crystal, space group, case, method, remark, result
ZrNbCo₄, F4̄3m, "Ta substitutional on Zr, 1-in-4 replacement", PBEsol, -, substitution energy 0.2 eV
MnRu₄FeGa₂, P4/mmm, "Zn substitutional on Ga (site 1 of 2), 1-in-8 replacement", r2SCAN+rVV10, -, density of states within about 0.4 eV of the Fermi level 0.604 states/eV per atom; net spin moment of the cell 20.79 μB; largest spin moment on one atom 3.015 μB
GaAlSeS, P-3m1, "sheet, 4 layers", r2SCAN+D3(BJ), -, ionization potential 6.2 eV
Nb₂Mo₄IrAl, Pm, "neutral C interstitial, supercell size: 32 atoms, reference: pure elements", HSE06, doubtful: it includes the strain energy of another functional's geometry, formation energy 0.8 eV
(010) Mg₂ZnSi surface, Amm2, 7.8 Å thick, PBEsol, -, work function 4.1 eV
SrZrO₃, C2/m, "neutral Sr monovacancy, supercell of 40 atoms", AM05, -, net spin moment of the cell 2 μB; largest spin moment on one atom 0.476 μB
(100) Sc₂In₃GaN₆ surface, C2/m, 14.4 Å thick, HISS+SOC, -, calculated band gap 0.4 eV
Al₈P₇As, Amm2, -, DSH, -, calculated widest gap near the Fermi level 2.391 eV; calculated gap between filled and empty levels 2.391 eV
Sc₄Ru₂NiGa, R3̄m, "Ti substitutional on Sc (next to 3 Ga, 1 Ni, 4 Ru and 6 Sc), 1-in-16 replacement", SOGGA11, -, density of states within about 0.4 eV of the Fermi level 0.550 states/eV per atom
(001) Sr₈Ca surface, I4/mmm, 5.9 Å thick, HSE06, doubtful: it includes the strain energy of another functional's geometry, surface energy 0.3 J/m²
SrLa₂O₄, Fd3̄m, "P substitutional on O, 1-in-16 replacement", PBEsol, -, net spin moment of the cell 1 μB
ZrRuSi, Cc, "neutral Ru antisite on the Si site (next to 6 Ru and 3 Zr), supercell size: 36 atoms, reference: pure elements", r2SCAN, -, formation energy 2.2 eV